crystal  space group  system  theory  calculated lowest direct bandgap [eV]
ordered CdSe₀.₅Te₀.₅  Cm, no. 8  (001) in-plane biaxial strain of +2%, no out-of-plane cell relaxation  HSE06@PBE  1.061